Simulation summary

| Formula | Functional | Valence band offset ΔEv (positive if lower in MgNb2O6) [eV] | Conduction band offset ΔEc (positive if lower in MgNb2O6) [eV] |
|---|---|---|---|
| HfO2(110) (Fm-3m)/MgNb2O6(010) (Pbcn) interface | r2SCAN+rVV10 with HSE06 band edges | 0.972 | 1.22 |